Simulation summary

cubic LaH₂(111) by r²SCAN+rVV10 => work function 2.57 eV
MoPt2-type VPt2 in Immm, (001) surface by DFT (PBE) => work function 5.23 eV
DyThAsS₂(100) in Pnma, #62 by DFT (r2SCAN) => work function 4.11 eV
KPtSb(0001) in P6₃/mmc, #194 by r²SCAN+rVV10 => work function 1.87 eV
PbSe2 in I4/mcm, (213) surface by r²SCAN+rVV10 => work function 5.02 eV
Mg4Ga3B6 in R-3m, (0001) surface by DFT (r2SCAN) => work function 4.59 eV
ThCu2Ge2 in I4/mmm, (103) surface by r²SCAN+rVV10 => work function 3.86 eV
Ca2InN in Cmcm, (021) surface by r²SCAN+rVV10 => work function 2.65 eV
Al(100) in Fm-3m, #225 by DFT (PBE) => work function 4.24 eV [expt.: work function 4.2 eV (fcc, single crystal, (100) face)]
LaIrAl(001) in P4/nmm, #129 by DFT (r2SCAN) => work function 2.33 eV
LiY₂Os(110) in Fm-3m, #225 by r²SCAN+rVV10 => work function 3.48 eV
Ti2OsAu2 in I4/mmm, (001) surface by r²SCAN+rVV10 => work function 5.13 eV
La₃PbO(111) in Pm-3m, #221 by DFT (r2SCAN) => work function 3.14 eV
KLaPt₄(100) in F-43m, #216 by r²SCAN+rVV10 => work function 2.59 eV
LaOsGe(001) in P4/nmm, #129 by DFT (r2SCAN) => work function 2.08 eV
Pd8P in Cmmm, (010) surface by DFT (r2SCAN) => work function 5.28 eV